DFT results

Formula  Space group  System  Theory  Remark  Result
tetragonal Nb3CN2  I4/mmm, No. 139  -  PBEsol+DMFT  -  largest lasting moment of a d shell in the paramagnet 0.084 μB; largest instantaneous moment of a d shell 1.631 μB; mass enhancement of the quasiparticles 1.091
tetragonal PdNi2Ga  P4/mmm, No. 123  -  PBEsol+DMFT  -  largest lasting moment of a d shell in the paramagnet 0.268 μB; largest instantaneous moment of a d shell 1.020 μB; mass enhancement of the quasiparticles 1.984
orthorhombic ordered HfTa0.5Nb0.5Si  Immm, No. 71  -  PBEsol+DMFT  -  largest lasting moment of a d shell in the paramagnet 0.000 μB; largest instantaneous moment of a d shell 1.691 μB; mass enhancement of the quasiparticles 1.022
cubic iron monosilicide  Pm-3m, No. 221  at 9 GPa  PBEsol+DMFT  -  largest lasting moment of a d shell in the paramagnet 0.085 μB; largest instantaneous moment of a d shell 1.535 μB; mass enhancement of the quasiparticles 1.286
rhombohedral Ti2GaN  R-3m, No. 166  -  PBEsol+DMFT  -  largest lasting moment of a d shell in the paramagnet 0.062 μB; largest instantaneous moment of a d shell 1.548 μB; mass enhancement of the quasiparticles 1.192
trigonal CaRhO6I  P312, No. 149  -  PBEsol+DMFT  -  largest lasting moment of a d shell in the paramagnet 0.000 μB; largest instantaneous moment of a d shell 1.046 μB
hexagonal Ti4C2GeAl  P-6m2, No. 187  -  PBEsol+DMFT  -  largest lasting moment of a d shell in the paramagnet 0.074 μB; largest instantaneous moment of a d shell 1.563 μB; mass enhancement of the quasiparticles 1.103
tetragonal LuCoIrGe2  I-4m2, No. 119  -  PBEsol+DMFT  -  largest lasting moment of a d shell in the paramagnet 0.147 μB; largest instantaneous moment of a d shell 1.405 μB; mass enhancement of the quasiparticles 1.178
C54-titanium disilicide  -  -1.6% equibiaxial strain in (100)  PBEsol+DMFT  -  largest lasting moment of a d shell in the paramagnet 0.071 μB; largest instantaneous moment of a d shell 1.639 μB; mass enhancement of the quasiparticles 1.092
trigonal Ta5VC6  P-3m1, No. 164  -  PBEsol+DMFT  -  largest lasting moment of a d shell in the paramagnet 0.190 μB; largest instantaneous moment of a d shell 1.773 μB; mass enhancement of the quasiparticles 1.089
cubic Co4FeRu3  Im-3m, No. 229  -  PBEsol+DMFT  -  largest lasting moment of a d shell in the paramagnet 2.633 μB; largest instantaneous moment of a d shell 2.849 μB
monoclinic TiHfTaGe6  P2, No. 3  -  PBEsol+DMFT  -  largest lasting moment of a d shell in the paramagnet 0.093 μB; largest instantaneous moment of a d shell 1.627 μB; mass enhancement of the quasiparticles 1.048
orthorhombic TiMoCu2  Imm2, No. 44  -  PBEsol+DMFT  -  largest lasting moment of a d shell in the paramagnet 0.291 μB; largest instantaneous moment of a d shell 1.802 μB; mass enhancement of the quasiparticles 1.193
trigonal V2SnPtS8  P3m1, No. 156  -  PBEsol+DMFT  -  largest lasting moment of a d shell in the paramagnet 0.941 μB; largest instantaneous moment of a d shell 1.957 μB; mass enhancement of the quasiparticles 1.747
cubic Li2RhGa  F-43m, No. 216  -  PBEsol+DMFT  -  largest lasting moment of a d shell in the paramagnet 0.051 μB; largest instantaneous moment of a d shell 1.087 μB; mass enhancement of the quasiparticles 1.055
hexagonal ordered Ta0.8Nb0.2N  P-6m2, No. 187  -  PBEsol+DMFT  -  largest lasting moment of a d shell in the paramagnet 0.043 μB; largest instantaneous moment of a d shell 1.572 μB; mass enhancement of the quasiparticles 1.024
trigonal CrSeTe  P3m1, No. 156  -  PBEsol+DMFT  -  largest lasting moment of a d shell in the paramagnet 3.037 μB; largest instantaneous moment of a d shell 3.328 μB
TiRhCuSn  F-43m  -  PBEsol+DMFT  -  largest lasting moment of a d shell in the paramagnet 0.093 μB; largest instantaneous moment of a d shell 1.614 μB; mass enhancement of the quasiparticles 1.151
trigonal TiSn2S3Se3  P3m1, No. 156  -  PBEsol+DMFT  -  largest lasting moment of a d shell in the paramagnet 0.028 μB; largest instantaneous moment of a d shell 1.431 μB
tetragonal TiAg  P4/mmm, No. 123  -  PBEsol+DMFT  -  largest lasting moment of a d shell in the paramagnet 0.452 μB; largest instantaneous moment of a d shell 1.738 μB; mass enhancement of the quasiparticles 1.401
orthorhombic titanium(IV) oxide  Pna21, No. 33  -  PBEsol+DMFT  -  largest lasting moment of a d shell in the paramagnet 0.000 μB; largest instantaneous moment of a d shell 1.194 μB
1T-vanadium(IV) telluride  P-3m1, No. 164  -3% equibiaxial strain in (0001)  PBEsol+DMFT  -  largest lasting moment of a d shell in the paramagnet 0.945 μB; largest instantaneous moment of a d shell 2.118 μB; mass enhancement of the quasiparticles 1.912
rhombohedral Ti3Mo3Sb2  R32, No. 155  -  PBEsol+DMFT  -  largest lasting moment of a d shell in the paramagnet 0.100 μB; largest instantaneous moment of a d shell 1.759 μB; mass enhancement of the quasiparticles 1.147
orthorhombic Ca2Co2AgAuGe4  C222, No. 21  -  PBEsol+DMFT  not the ground state  largest lasting moment of a d shell in the paramagnet 0.743 μB; largest instantaneous moment of a d shell 1.520 μB; mass enhancement of the quasiparticles 1.998
tetragonal FeAsSiO  P4mm, No. 99  -  PBEsol+DMFT  not the ground state  largest lasting moment of a d shell in the paramagnet 3.673 μB; largest instantaneous moment of a d shell 3.713 μB
tetragonal ZrNbSe4  I-4m2, No. 119  -  PBEsol+DMFT  -  largest lasting moment of a d shell in the paramagnet 0.175 μB; largest instantaneous moment of a d shell 1.720 μB; mass enhancement of the quasiparticles 1.102
MoPt2  Immm  -3% uniaxial strain along [010]  PBEsol+DMFT  -  largest lasting moment of a d shell in the paramagnet 0.106 μB; largest instantaneous moment of a d shell 1.787 μB; mass enhancement of the quasiparticles 1.080
monoclinic Ni2BiPO7  Cm, No. 8  at the lattice parameters of Ni2VPO7  PBEsol+DMFT  -  largest lasting moment of a d shell in the paramagnet 1.880 μB; largest instantaneous moment of a d shell 1.916 μB
ZrMoSe4  P-6m2  -  PBEsol+DMFT  -  largest lasting moment of a d shell in the paramagnet 0.076 μB; largest instantaneous moment of a d shell 1.792 μB
SrCuO6I  P312  +1.5% uniaxial strain along [1-100]  PBEsol+DMFT  -  largest lasting moment of a d shell in the paramagnet 1.579 μB; largest instantaneous moment of a d shell 1.669 μB
rhombohedral CrCu3Te3Se  R3m, No. 160  -  PBEsol+DMFT  -  largest lasting moment of a d shell in the paramagnet 1.803 μB; largest instantaneous moment of a d shell 2.641 μB; mass enhancement of the quasiparticles 3.002
Zr2TiCu  P4/mmm  -  PBEsol+DMFT  -  largest lasting moment of a d shell in the paramagnet 0.093 μB; largest instantaneous moment of a d shell 1.638 μB; mass enhancement of the quasiparticles 1.045